{"compound": "calcite-type FeBO3", "space_group": "R-3c", "method": "r2SCAN+U and HSE06", "εs": 14}
{"compound": "α-Zn3V2O8", "method": "DFT-r2SCAN", "εs": 13}
{"compound": "Bi1 Cu1 F6", "space_group": "R-3", "method": "r2SCAN and HSE06", "εs": 11}
{"compound": "In2 Se2 Te2 Zn1", "space_group": "P1", "method": "r2SCAN and r2SCAN+rVV10", "εs": 11}